Calculated properties

An O atom (bonded to 2 In, 1 Ga and 1 Zn at 1.87 to 2.16 Å) in low-density non-crystalline InGaZnO4 (mass density 5.53 g/cm³) (sample 1, generated by quenching, no defect introduced) was studied in r2SCAN (remark: such values missed their lab check; a learned potential made the glass), where its quadrupole coupling C_Q of ¹⁷O equals -2.32 MHz and its field-gradient asymmetry η equals 0.72.